Cd2Ti2SnO8 (space group C2/m); r2SCAN meta-GGA; effective mass of electrons 0.64 m_0
AgYSe2 (space group P-421m); r2SCAN meta-GGA; effective mass of electrons 0.38 m_0
half-Heusler TiNiGe (space group F-43m), +2.4% uniaxial strain along [111], other dimensions held; HSEsol; effective mass of electrons 0.63 m_0
VSe (space group Cmcm); DFT (PBEsol) (remark: doubtful: the gap is so narrow that the bands may be inverted); effective mass of electrons 0.28 m_0
KRbS (space group Pnma); MS-PBEl; effective mass of electrons 0.34 m_0
C6H2Br2N2O (space group P212121), at 1 GPa; rVV10; effective mass of electrons 3.73 m_0
Mg2SiS4 (space group P-3m1), +2% uniaxial strain along [11-20], other dimensions held; SCAN+rVV10; effective mass of electrons 0.33 m_0
Li2O (space group Pnma), +0.75% uniaxial strain along [001]; r2SCAN meta-GGA (remark: doubtful: the differences between the cells may be largely numerical noise or rounding); effective mass of electrons 0.83 m_0
ICl3 (space group P-1), at 1 GPa; DFT-LDA (remark: doubtful); effective mass of electrons 0.56 m_0
Cr2CaSrO8 (space group I-4m2); r2SCAN meta-GGA; effective mass of electrons 1.41 m_0
KLaZrSnO6 (space group I-4), -1% biaxial strain in the (110) plane; r2SCAN meta-GGA (remark: doubtful); effective mass of electrons 0.94 m_0
Zn3Cd2Mg3Se8 (space group Cm), at 12 GPa; r2SCAN meta-GGA; effective mass of electrons 0.18 m_0